First-principles data

With r²SCAN+rVV10, we obtain for the reaction O-Sb(NMe2)2* + H → O-Sb(NMe2)(NMeCH2)* + H2 (hydrogen abstraction by a radical; following O-H* + Sb(NMe2)3 → O-Sb(NMe2)2* + HNMe2; the grafted Sb is bonded to one O of the surface) on hydroxylated α-cristobalite SiO₂(101) with 4.9 single silanols per nm² (1.63 nm² cell) a Bader charge of the reacting C atom at the transition state of 0.36 e.